Simulation summary

H at an interstitial site in orthorhombic Ge3SiTe4 (space group Pmn21) was studied in r2SCAN+rVV10, against HSE06's band edges, where its ionization energy of the deepest defect level, measured from the nearer band edge equals 0.08 eV, its donor ionization energy equals 0.08 eV, its acceptor transition level relative to the valence band maximum equals 0.41 eV and its E_f(H_i⁺, E_F = E_VBM) equals 1.04 eV.
H at an interstitial site in triclinic AsIn3Se6 (space group P-1) was studied in r2SCAN+rVV10, against HSE06's band edges, where its ionization energy of the deepest defect level, measured from the nearer band edge equals 0.30 eV, its donor ionization energy equals 0.30 eV, its acceptor transition level relative to the valence band maximum equals 1.11 eV and its E_f(H_i⁺, E_F = E_VBM) equals 0.37 eV.
Within r2SCAN+rVV10, against HSE06's band edges, substitutional P on the S site in triclinic Be3CdS5Zn (space group P1) is found to have an ionization energy of the deepest defect level, measured from the nearer band edge of 1.47 eV, an acceptor transition level relative to the valence band maximum of 1.47 eV, a classical capture barrier of 3.60 eV and a peak position of the acceptor luminescence band of 2.34 eV.
Within r2SCAN+rVV10, against HSE06's band edges, Ga on Ge's site in orthorhombic GeS2 (space group Fdd2) is found to have an ionization energy of the deepest defect level, measured from the nearer band edge of 1.05 eV and a depth of the impurity acceptor level above the top of the valence band of 1.05 eV.
Within r2SCAN, against HSE06's band edges, substitutional Na on the Sr site in cubic B2N4Sr3 (space group Fd-3m) is found to have an ionization energy of the deepest defect level, measured from the nearer band edge of 0.44 eV and a depth of the impurity acceptor level above the top of the valence band of 0.44 eV.
Substitutional As on the Se site in hexagonal BeSe (space group P63mc) was studied in r2SCAN+rVV10, against HSE06's band edges, where its ionization energy of the deepest defect level, measured from the nearer band edge equals 1.03 eV, its acceptor transition level relative to the valence band maximum equals 1.03 eV, its classical capture barrier equals 3.31 eV and its peak position of the acceptor luminescence band equals 2.41 eV.
Within r2SCAN+rVV10, against HSE06's band edges, H at an interstitial site in monoclinic AlBeCuHgTe4 (space group Pc) is found to have an ionization energy of the deepest defect level, measured from the nearer band edge of 0.62 eV, a donor ionization energy of 1.22 eV, an acceptor transition level relative to the valence band maximum of 0.62 eV and an E_f(H_i⁺, E_F = E_VBM) of 1.20 eV.
H at an interstitial site in tetragonal BCuS2 (space group P41212) was studied in r2SCAN+rVV10, against HSE06's band edges, where its ionization energy of the deepest defect level, measured from the nearer band edge equals 0.65 eV, its donor ionization energy equals 2.25 eV and its acceptor transition level relative to the valence band maximum equals 0.65 eV.
N on O's site in K5AgO2S (space group P4/mmm) was studied in r2SCAN+rVV10, against HSE06's band edges, where its ionization energy of the deepest defect level, measured from the nearer band edge equals 0.84 eV, its donor ionization energy equals 2.09 eV and its acceptor transition level relative to the valence band maximum equals 2.30 eV.
Substitutional B on the C site in orthorhombic C3F4 (space group Pbcn) was studied in r2SCAN+rVV10, against HSE06's band edges, where its ionization energy of the deepest defect level, measured from the nearer band edge equals 3.27 eV, its donor ionization energy equals 3.61 eV, its acceptor transition level relative to the valence band maximum equals 3.38 eV, its classical capture barrier equals 1.55 eV and its peak position of the acceptor luminescence band equals 2.43 eV.
Within r2SCAN+rVV10, against HSE06's band edges, substitutional P on the S site in monoclinic AgBCuGaS4 (space group Pc) is found to have an ionization energy of the deepest defect level, measured from the nearer band edge of 1.04 eV, an acceptor transition level relative to the valence band maximum of 1.04 eV and a classical capture barrier of 5.57 eV.
Within r2SCAN+rVV10, against HSE06's band edges, H at an interstitial site in orthorhombic Cu2MgSiTe4 (space group Pmn21) is found to have an ionization energy of the deepest defect level, measured from the nearer band edge of 0.12 eV, a donor ionization energy of 0.93 eV, an acceptor transition level relative to the valence band maximum of 0.12 eV and an E_f(H_i⁺, E_F = E_VBM) of 1.26 eV.